Simulation summary

hydroxylated α-cristobalite SiO$_2$(101) with 4.9 single silanols per nm², reaction O-VO(OiPr)2* → O-VHO(OiPr)* + Me2C=O (β-hydride elimination; following O-H* + VO(OiPr)3 → O-VO(OiPr)2* + iPrOH; the grafted V is bonded to one O of the surface), 1.63 nm² cell
functional: transition-state theory on rev-vdW-DF2//r2SCAN+rVV10
remark: not checked against measurements; the products lie above the transition state
log10 of the rate constant in s⁻¹ at 100 °C: -11.9
log10 of the rate constant in s⁻¹ at 200 °C: -6.6
log10 of the rate constant in s⁻¹ at 300 °C: -3.2
log10 of the rate constant in s⁻¹ at 400 °C: -0.7